DFT results

ZrW2TiC4 (space group C2/m), +2.4% biaxial strain in the (001) plane / DFT-r2SCAN / maximum distance from Ti to its first-shell neighbors: 2.249 angstrom / out-of-plane strain ε⊥ for the (001) orientation: -1.710 %
TiNbRu2Co2 (space group Imm2) / DFT-r2SCAN / maximum distance from Ti to its first-shell neighbors: 3.009 angstrom
tetragonal perovskite BaTiO3, +2.4% uniaxial strain along [110], other dimensions held / DFT-PBEsol (remark: doubtful) / maximum distance from Ti to its first-shell neighbors: 2.193 angstrom
Ti2ZnGa3 (space group Cmmm), -0.5% uniaxial strain along [100] / DFT-r2SCAN / maximum distance from Ti to its first-shell neighbors: 2.920 angstrom / average lateral strain: 0.136 %